DFT results

Task: estimate the a fit to the RPA's screening (on r2SCAN's bands) result for Ga3AlN4 (Pm).
Answer: inverse range of the screening 1.42 Å⁻¹

Q: What does a fit to the RPA's screening (on r2SCAN's bands) give for AlSe (R3m)?
A: The inverse range of the screening is 1.15 Å⁻¹.